{"formula": "Be3CdS3Se", "sg": "R3m", "case": "on the lattice of Be3ZnS3Se", "xc": "PBEsol", "conduction-band effective mass [mₑ]": 0.38}
{"formula": "TaNb3N4", "sg": "R-3m", "case": "at 1.5 GPa", "xc": "optB88-vdW", "density of electronic states g(E) within roughly 0.2 eV on either side of the Fermi level [states/eV per atom]": 0.456}